First-principles data

cesium scandium mercury fluoride CsScHgF6 in P312, substitutional oxygen on the fluorine site, 5.56% O-doped | PBEsol | computed gap between the highest occupied and lowest unoccupied levels 0.435 eV